With an optimally tuned hybrid (PBE-based), we obtain for chalcopyrite AgAlTe2 a tuned short-range Fock exchange fraction α of 34.7 % and a Wannier spread Ω of the orbital used for tuning of 3.07 Å².
Calculations on MnIr5 in P2/m with DFT (r2SCAN) yield an atomic volume of 14.1 Å3/atom.